{"compound": "non-crystalline SiO2 with 4.1 surface OH groups per square nanometer", "system": "reaction Ru(tmm)(CO)3 → Ru(tmm)(CO)2* + CO (Ru(tmm)(CO)3 = tricarbonyl(trimethylenemethane)ruthenium) at a full inhibitor layer of trimethoxy(phenyl)silane (bound by SiPh(OMe)3 + H* → SiC8H11O2* + CH4O; 2.1 per nm²), 10 Pa gas pressure, 1.45 nm² cell", "method": "transition-state theory on ωB97M-V//r²SCAN+rVV10", "remark": "not checked against measurements; one patch of a glass that a learned potential made; the slab has a lower form; with estimated vibrations", "log10(k/s⁻¹) from the adsorbed state at 250 °C": -8.5}